Computed values

At the GGA-PBEsol level, SrCaBiSbO6 (R3) (remark: doubtful: the cell and its end members may not have kept one structure) shows an energy of mixing from Ca2BiSbO6 and Sr2BiSbO6 in the R3 structure of 11.23 meV/atom.